DFT results

## CsBaPaZrO₆ (F4̄3m)
HSE06 hybrid DFT results
calculated direct gap Eg^dir: 5.20 eV

## Nb₂SCl₃ (C2/m)
r2SCAN meta-GGA results
maximum local magnetic moment: 0.62 μ_B
net magnetization: 0.00 T
energetic preference for ferromagnetism over the lowest-lying alternative ordering: -61.5 meV per magnetic atom